Computed values

| crystal | space group | method | result |
|---|---|---|---|
| monoclinic PbTi₃O₇ | P2₁/m, #11 | r2SCAN | n(O 2p) per atom summed over filled states 4.9; VBM-referenced center of mass of the occupied O 2p partial DOS -2.97 eV |
| tetragonal MgAg₁₂In₃ | P4/mmm, #123 | r2SCAN | n(Ag 4d) per atom summed over filled states 9.8; barycentre of the filled part of the Ag 4d band referenced to the Fermi energy -5.11 eV; n(In 5s) per atom summed over filled states 1.4; barycentre of the filled part of the In 5s band referenced to the Fermi energy -5.94 eV; n(In 5p) per atom summed over filled states 2.6; barycentre of the filled part of the In 5p band referenced to the Fermi energy -3.33 eV |
| Nb2PdSi2 | C2/m | r2SCAN | n(Nb 4d) per atom summed over filled states 4.4; barycentre of the filled part of the Nb 4d band referenced to the Fermi energy -2.65 eV; n(Pd 4d) per atom summed over filled states 9.2; barycentre of the filled part of the Pd 4d band referenced to the Fermi energy -4.69 eV; n(Si 3p) per atom summed over filled states 2.8; barycentre of the filled part of the Si 3p band referenced to the Fermi energy -4.30 eV |
| rhombohedral Pt₃Ge₄ | R3̄m, #166 | r2SCAN | n(Pt 5d) per atom summed over filled states 8.9; barycentre of the filled part of the Pt 5d band referenced to the Fermi energy -4.19 eV; n(Ge 4s) per atom summed over filled states 1.5; barycentre of the filled part of the Ge 4s band referenced to the Fermi energy -8.83 eV; n(Ge 4p) per atom summed over filled states 2.6; barycentre of the filled part of the Ge 4p band referenced to the Fermi energy -4.25 eV |
| tetragonal Pd₉CuIn₂ | P4/mmm, #123 | r2SCAN | n(Pd 4d) per atom summed over filled states 9.4; barycentre of the filled part of the Pd 4d band referenced to the Fermi energy -2.58 eV; n(Cu 3d) per atom summed over filled states 9.7; barycentre of the filled part of the Cu 3d band referenced to the Fermi energy -2.24 eV; n(In 5s) per atom summed over filled states 1.1; barycentre of the filled part of the In 5s band referenced to the Fermi energy -6.22 eV |
| Rb2KSbSe4 | I-42m | r2SCAN+rVV10 | n(Sb 5p) per atom summed over filled states 2.6; n(Se 4p) per atom summed over filled states 4.8; VBM-referenced center of mass of the occupied Se 4p partial DOS -1.13 eV |
| monoclinic CdHfGeO₅ | C2/c, #15 | r2SCAN | n(Ge 4p) per atom summed over filled states 1.0; VBM-referenced center of mass of the occupied Ge 4p partial DOS -3.79 eV; n(O 2p) per atom summed over filled states 5.0; VBM-referenced center of mass of the occupied O 2p partial DOS -2.02 eV |
| hexagonal Mg₄IrPdIn₂ | P6̄m2, #187 | r2SCAN | n(Ir 5d) per atom summed over filled states 8.5; barycentre of the filled part of the Ir 5d band referenced to the Fermi energy -2.28 eV; n(Pd 4d) per atom summed over filled states 9.5; barycentre of the filled part of the Pd 4d band referenced to the Fermi energy -3.34 eV; n(In 5s) per atom summed over filled states 1.4; barycentre of the filled part of the In 5s band referenced to the Fermi energy -5.85 eV |
| rhombohedral AgNiS₂ | R3̄m, #166 | r2SCAN | n(Ag 4d) per atom summed over filled states 9.7; barycentre of the filled part of the Ag 4d band referenced to the Fermi energy -4.31 eV; n(Ni 3d) per atom summed over filled states 8.5; barycentre of the filled part of the Ni 3d band referenced to the Fermi energy -2.90 eV; n(S 3p) per atom summed over filled states 4.6; barycentre of the filled part of the S 3p band referenced to the Fermi energy -3.93 eV |
| orthorhombic Sc₄Ni₃Ir | Pmmm, #47 | r2SCAN | n(Sc 3d) per atom summed over filled states 1.9; barycentre of the filled part of the Sc 3d band referenced to the Fermi energy -2.40 eV; n(Ni 3d) per atom summed over filled states 8.9; barycentre of the filled part of the Ni 3d band referenced to the Fermi energy -2.05 eV; n(Ir 5d) per atom summed over filled states 8.1; barycentre of the filled part of the Ir 5d band referenced to the Fermi energy -3.16 eV |
| trigonal MgHg₄Te₅ | P3m1, #156 | r2SCAN+rVV10 | n(Hg 5d) per atom summed over filled states 10; barycentre of the filled part of the Hg 5d band referenced to the Fermi energy -7.05 eV; n(Te 5s) per atom summed over filled states 1.9; barycentre of the filled part of the Te 5s band referenced to the Fermi energy -11.30 eV; n(Te 5p) per atom summed over filled states 4.9; barycentre of the filled part of the Te 5p band referenced to the Fermi energy -2.42 eV |
| Ti12Sn3Sb | Pmmm | r2SCAN | n(Ti 3d) per atom summed over filled states 3.0; barycentre of the filled part of the Ti 3d band referenced to the Fermi energy -1.41 eV; n(Sn 5s) per atom summed over filled states 1.3; barycentre of the filled part of the Sn 5s band referenced to the Fermi energy -8.40 eV; n(Sn 5p) per atom summed over filled states 3.4; barycentre of the filled part of the Sn 5p band referenced to the Fermi energy -3.10 eV |